First-principles data

Zr impurity at the Sigma 11 (113) symmetric tilt boundary about [1-10] in fcc Cu, substituting on the most compressed Cu site, one solute atom per 0.85 nm²; r²SCAN (remark: this method missed its lab check); E_seg vs. substitutional solute in bulk Cu (E_seg < 0: segregation favored) -0.01 eV
interfacial Cl in the Cu(111)/N-TaN(0001) coincidence interface (N-terminated TaN, WC structure type), substituting on the most open Cu site, one solute atom per 0.66 nm², matched at 4:3 surface cells, rotated by 30°, TaN strained by -0.6% and -0.6%; r²SCAN (remark: not checked against measurements; an idealized interface, with no sites tried inside the TaN); E_seg vs. substitutional solute in bulk Cu (E_seg < 0: segregation favored) 0.25 eV